Simulation summary

Calculations on rhombohedral Ba2Cu2IrO6 (space group R-3m, #166) with HSE06 yield a theoretical lowest direct bandgap of 0.63 eV.
With r2SCAN, we obtain for trigonal RbHgScF6 (space group P312, #149) a theoretical lowest direct bandgap of 4.02 eV and a theoretical electronic band gap Eg with SOC included of 3.86 eV.